First-principles data

WO2 (space group Fm-3m) by PET-MAD-S 1.6 (machine-learned potential) → lowest optical phonon at the zone centre (negative if imaginary) 409.8 cm⁻¹
B2NP (space group I-42d) by PBEsol → bulk modulus 243 GPa
CuAl3 (space group Pm-3m) by AM05 → volume 14.7 Å³ per atom
Zr3NbGa2C2 (space group P3m1) by r2SCAN → density of states within about 0.2 eV of the Fermi level 0.343 states/eV per atom
KMg2GaO4 (space group I-42m) by LDA → calculated smallest direct gap 2.767 eV
Ra2MgCaSe4 (space group P2/m), on the lattice of Ba2MgCaSe4 by r2SCAN (remark: without LO-TO splitting) → highest zone-center phonon frequency 225 cm⁻¹
Cu6In2N (space group Fm-3m) by PBEsol (remark: doubtful) → density of states within about 0.2 eV of the Fermi level 0.474 states/eV per atom
Y6P3TeS2 (space group C2/m), +1.12% shear strain between [100] and [010] by r²SCAN+SOC → density of states within about 0.4 eV of the Fermi level 0.327 states/eV per atom
Zr2N (space group I4_1/amd) by WC → density of states within about 0.2 eV of the Fermi level 0.407 states/eV per atom
Eu2Bi3 (space group Immm) by HSE06 → calculated band gap 0.00 eV
SnGe3 (space group R-3m), +3% uniaxial strain along [11-20] by HSE12 → density of states within about 0.2 eV of the Fermi level 0.022 states/eV per atom, energy relative to the unstrained cell 7.587 meV/atom, uniaxial stress, positive in tension 3.102 GPa
WMo7 (space group I4/mmm) by r2SCAN → resistivity at 300 K 6.4 μΩ cm
KCaBiI6 (space group P312), +0.8% biaxial strain in the (0001) plane by DD-RSH-CAM → calculated smallest direct gap 4.569 eV
gamma-CuTi-type TiAg, +2.4% uniaxial strain along [110], other dimensions held by PBEsol+DMFT → calculated band gap 0.00 eV
Ca4AuGa (space group P4/mmm) by WC → volume 28.7 Å³ per atom
Ba2TiTaO6 (space group Fm-3m) by PBEsol → volume 13.0 Å³ per atom